Computed values

* 4H-carborundum, Au at an interstitial site, 4H polytype, charge 0, spin 1/2, about C1 symmetry, nucleus: C with 4 Si at 1.83 to 1.90 Å, 1.83 Å from the atom with the most spin: HSE06 (remark: this charge is never the stable one) principal ¹³C hyperfine coupling constant of smallest magnitude 26.4 MHz, intermediate-magnitude principal value of the ¹³C hyperfine tensor 26.8 MHz, largest-magnitude principal value of the ¹³C hyperfine tensor 39.3 MHz, part of the ¹³C hyperfine constant a_iso due to core-electron spin polarization -3.21 MHz
* cubic diamond (carbon), Sb substitutional, charge 0, spin 1/2, about C3v symmetry, nucleus: C with 3 C at 1.51 Å and 1 Sb at 1.89 Å, 1.89 Å from the atom with the most spin: HSE06 (remark: the cell is far too small for this state) principal ¹³C hyperfine coupling constant of smallest magnitude 44.9 MHz, intermediate-magnitude principal value of the ¹³C hyperfine tensor 44.9 MHz, largest-magnitude principal value of the ¹³C hyperfine tensor 47.4 MHz, part of the ¹³C hyperfine constant a_iso due to core-electron spin polarization 0.11 MHz